compound & system & method & remark & initial-state O 1s binding energy relative to the average for oxygen in the defect-free film [eV] & initial-state ΔBE(O 1s) vs. the same atom without the defect [eV] \\
\hline
non-crystalline InGaZnO4 formed by cooling at 270 kelvin per picosecond & O atom (bonded to 2 In and 2 Zn; 2.40 Å from the defect) at interstitial H (charge -1; as H on metal; nearest metals Ga at 1.8 Å, Zn at 1.8 Å, Zn at 2.0 Å, Ga at 2.7 Å and In at 3.5 Å) & r2SCAN & not checked against measurements; a learned potential made the glass; usually not the lowest form at this charge; without the cell's charged background, about 0.2 eV higher per unit of positive charge; with the core hole its sign may differ & -0.07 & -0.19 \\